{"compound": "GaN(0001), with OH on three in four of the top Ga atoms and H2O on the rest", "system": "Mo atom (in F6Mo; bonded to 6 F, and to O of the surface) of reacted MoF6 (turned into F6MoO (with O from the slab, on Ga)), coverage 0.95 per nm²", "method": "PBEsol ΔSCF on r2SCAN+rVV10 geometries", "remark": "its lab check passed, but had no case like this; the slab has an unscreened polarization field; the surface is metastable, as it has a lower form; the slab's own field lowers the top's lines by roughly 0.2 eV against the substrate's; its calibration, in a metal, may not carry over; other products may be lower; less sure, as electrons probably drifted into a level that the hole pulls down; functionals disagree widely; less sure for a transition metal in a compound", "core-level Mo 3d5/2 binding energy (from the vacuum level of the adsorbate-free surface, calibrated to one measured line) [eV]": 238.62}